Simulation summary

Crystal, Symmetry, Case, Functional, Remark, Result, measured
PbFCl-type BaFCl, -, -, HSE06@PBE, -, calculated largest energy gap near the Fermi level 6.860 eV; calculated ε(lowest unoccupied) − ε(highest occupied) 6.860 eV, -
Lu2TaNbO8, "P2, monoclinic", -, HSE06@PBE, -, calculated largest energy gap near the Fermi level 5.656 eV; calculated ε(lowest unoccupied) − ε(highest occupied) 5.656 eV, -
Cs2CuNbSe4, "Fddd, orthorhombic", -, r²SCAN, -, calculated largest energy gap near the Fermi level 1.903 eV; calculated ε(lowest unoccupied) − ε(highest occupied) 1.903 eV, -
GaInO3, "R3c, rhombohedral", "In-site Pb, doped with 25% lead", HSEsol, doubtful, calculated largest energy gap near the Fermi level 0.797 eV; total magnetic moment per cell 0.919 μ_B, "undoped GaInO3 (β-Ga2O3 type, C2/m): band gap 3.3 eV (approximate)"